Calculated properties

| Crystal | Symmetry | System | Method | Lowest optical phonon frequency at Γ (imaginary shown as negative) [cm^-1] |
|---|---|---|---|---|
| CrRu5 | P-62m | - | PET-OMat-S (machine-learned potential) | 178.7 |
| ZnInPSe | R3m | - | BLYP | 54.46 |
| InAl5As3Bi3 | P3m1 | - | MACE-MPA-0 (machine-learned potential) | 24.59 |
| platinous sulfide | P4_2/mmc | +0.75% (001) biaxial strain | DFT (LDA) | 103.2 |